Computed values

## trigonal NbSn3S2Se6 [#156]
SevenNet-0 (machine-learned potential) results
remark: doubtful: it includes the strain energy of another functional's geometry
E_f: -0.45 eV atom⁻¹

## monoclinic Na2AgBiS4 [#3]
DFT (PBEsol) results
E_f: -0.51 eV atom⁻¹

## monoclinic CuAg3Cd2Ge2S4Se4 [#5]
DFT (PBEsol) results
E_f: -0.31 eV atom⁻¹

## triclinic InGa3Al2As2Sb4 [#1], P1 order with 36% unlike pairs
r2SCAN meta-GGA results
E_f: -0.30 eV atom⁻¹

## orthorhombic carbon dioxide [#60]
r2SCAN meta-GGA results
remark: doubtful: it includes the strain energy of another functional's geometry
E_f: -1.34 eV atom⁻¹

## monoclinic Rh10HfGe5 [#6]
HSE06 hybrid DFT results
E_f: -0.79 eV atom⁻¹

## K2PbMnV2O8 [P-3m1]
HSE06 hybrid DFT results
E_f: -2.20 eV atom⁻¹

## CaRuPb2O6 [R3], R3 order with 43% unlike pairs
r2SCAN+rVV10 results
remark: doubtful: it includes the strain energy of another functional's geometry
E_f: -1.62 eV atom⁻¹

## β-cobalt tetraborate, spins ferromagnetic
MS-B86bl results
remark: doubtful: it includes the strain energy of another functional's geometry
E_f: -2.04 eV atom⁻¹

## trigonal HfSn4S7Se3 [#156]
SOGGA results
remark: doubtful: it includes the strain energy of another functional's geometry
E_f: -0.62 eV atom⁻¹

## tetragonal ScTiN2 [#123]
DFT (PBEsol) results
E_f: -2.00 eV atom⁻¹

## Nb2MoReS8 [P3m1]
DFT-LDA results
remark: doubtful: it includes the strain energy of another functional's geometry
E_f: -0.97 eV atom⁻¹

## cubic CrIr3 [#221]
DFT (PBEsol) results
E_f: -0.22 eV atom⁻¹

## tetragonal Ir5CuAl4 [#123]
HSE06 hybrid DFT results
remark: doubtful: it includes the strain energy of another functional's geometry
E_f: -0.95 eV atom⁻¹

## Ni2Au2In5Bi [P3m1]
DFT-LDA results
remark: doubtful: it includes the strain energy of another functional's geometry
E_f: -0.08 eV atom⁻¹

## AuPAs [P213]
SOGGA results
E_f: -0.01 eV atom⁻¹